Simulation summary

Crystal & System & Theory & Remark & Quadrupole coupling C_Q of ¹⁷O [MHz] \\
\hline
amorphous InGaZnO4 & O atom (bonded to 2 In, 1 Ga and 1 Zn; 3.70 Å from the defect) at an O vacancy (charge 0; the missing O was bonded to 2 In and 1 Zn; nearest metals In at 1.8 Å, In at 1.8 Å, Zn at 2.9 Å, Zn at 3.4 Å and Ga at 3.6 Å) & HSE06 on r2SCAN geometries & such values missed their lab check; a learned potential made the glass & -1.39 \\